Simulation summary

PBEsol predicts that intermetallic MgLa2Sn9 (space group P4/mmm) has a density of states within about 0.4 eV of the Fermi level of 0.503 states/eV per atom.

PBEsol predicts that a film, in (101) orientation, of platinum silicide (PtSi) (approximately 8 Å thick, with Pd on the outermost Pt sites) has a density of states within about 0.2 eV of the Fermi level of 0.469 states/eV per atom.

r2SCAN gives an intermetallic Fe2Rh3Cu(10-10) slab (space group P-3m1) (7.2 Å slab) a density of states within about 0.2 eV of the Fermi level of 0.560 states/eV per atom, a spin polarisation near the Fermi level of -62.15 % and a largest spin moment on one atom of 3.490 μB.

HSE06 predicts that CaY2Ag6 (space group P6/mmm) has a density of states within about 0.2 eV of the Fermi level of 0.519 states/eV per atom.

PBEsol predicts that the neutral V_Pd defect in radium palladium oxide (RaPdO3) (space group P6_3mc) (cell size N_atoms = 30) (remark: doubtful: the moment doesn't fit the electron count, so bands are partly filled on this k-mesh) has a net spin moment of the cell of 3.844 μB and a largest spin moment on one atom of 0.422 μB.

rMS-RPBEl predicts that an intermetallic RuPt(11-20) slab (space group P-6m2) (5.5 Å slab) has a work function of 4.74 eV.

PBEsol gives Ir substituting for Ga in zinc-blende GaAs (space group F-43m) (1 in 16) (remark: doubtful: the moment doesn't fit the electron count, so bands are partly filled on this k-mesh) a net spin moment of the cell of 0.666 μB and a largest spin moment on one atom of 0.211 μB.

vdW-DF-C09 predicts that the In_Ta defect in wolframite-type ScTaO4 (sublattice concentration 1/8) has a net spin moment of the cell of 2 μB and a largest spin moment on one atom of 0.624 μB.

r2SCAN+SOC gives a neutral Pd vacancy (site 3 of 7) in Pd13Ag3 (space group Amm2) (32-atom cell, Pd-rich) (remark: doubtful: it includes the strain energy of another functional's geometry) a formation energy of 1.33 eV.

vdW-DF-cx predicts that intermetallic Ca4Ag2AuBi (space group R-3m) (remark: doubtful: the cell and its end members may not have kept one structure) has an energy of mixing from Ca4Ag3Bi and Ca4Au3Bi in the R-3m structure of -4.694 meV/atom.

vdW-DF2 gives the (100) surface of WCoNi2 (space group I4/mmm) (3.5 Å film) a density of states within about 0.2 eV of the Fermi level of 1.383 states/eV per atom.

SevenNet-0 (machine-learned potential) gives the Bi_Ge defect in monoclinic In2Ge2O7 (sublattice concentration 1/6) a substitution energy of 3.60 eV.

MACE-MPA-0 (machine-learned potential) gives zirconium gallium selenide (ZrGaSe) (space group P4/nmm) a formation energy of -0.96 eV per atom.

SOGGA gives Cd substituting for Tl (site 1 of 2) in Tl6SI4 (space group P4/mnc) (1 in 24) a net spin moment of the cell of 0.999 μB and a largest spin moment on one atom of 0.234 μB.

PBEsol predicts that a (11-20) slab of sodium zirconium sulfide (NaZrS2) (space group R-3m) (9.1 Å slab) has a density of states within about 0.2 eV of the Fermi level of 0.221 states/eV per atom.

SOGGA predicts that the neutral V_Ga defect in intermetallic Pt4Ni3Ga (space group C2/m) (cell size N_atoms = 32) has a density of states within about 0.4 eV of the Fermi level of 1.273 states/eV per atom, a spin polarisation near the Fermi level of -31.43 %, a net spin moment of the cell of 10.83 μB and a largest spin moment on one atom of 0.714 μB.